Crystal & Case & Theory & Remark & Result \\
\hline
pristine Al(111) after an uptake of 10.9 Cl atoms nm⁻² & recoil ejection of Cl from the surface, chlorine at the very top of the slab, attached through 1 Cl–Al bond, recoiling perpendicularly outward, 0 K, 0.83 nm² cell & r2SCAN molecular dynamics & not checked against measurements & estimated asymptotic outward kinetic energy of Cl for an initial recoil energy of 6.867 eV 0.60 eV; estimated asymptotic outward kinetic energy of Cl for an initial recoil energy of 7.287 eV 1.22 eV \\
α-Al$_2$O$_3$(0001), initially bare, with O replaced by 2 Cl at 2.9 per nm² & recoil ejection of Cl from the surface, Cl atom 0.24 Å below the topmost atom, with 2 Cl-Al bonds to the surface, recoil along the outward surface normal, 1.37 nm² cell, 0 K & r2SCAN molecular dynamics & not checked against measurements; the fragment may still share charge with the slab where its flight was stopped & estimated asymptotic outward kinetic energy of Cl for an initial recoil energy of 7.816 eV 0.22 eV \\
AlN(0001), with NH2 on three in four of the top Al atoms and NH3 on the rest, then modified (NH2 replaced by Cl: 1.0 per nm²) & recoil ejection of Cl from the surface, PKA: Cl with 1 Cl–Al bond to the surface, depth from topmost atom: 0.22 Å, direction: outward normal, cell: 1.00 nm², temperature: 0 K & r2SCAN molecular dynamics & not checked against measurements & estimated asymptotic outward kinetic energy of Cl for an initial recoil energy of 7.106 eV 0.41 eV; estimated asymptotic outward kinetic energy of Cl for an initial recoil energy of 7.78 eV 1.13 eV \\